Computed values

W3O8 [Cmmm] by r2SCAN → reflectance contrast between polarisations at 555 nm 60 points
Tb2PBr2 [#164] by r2SCAN → reflectance contrast between polarisations at 555 nm 22 points
Ti4Si2N7 [#164] by r2SCAN → reflectance contrast between polarisations at 555 nm 1 points
CaNd3Te4 [#139] by r2SCAN → reflectance contrast between polarisations at 555 nm 0 points
Mg13GeO12 [#194] by r2SCAN → reflectance contrast between polarisations at 555 nm 20 points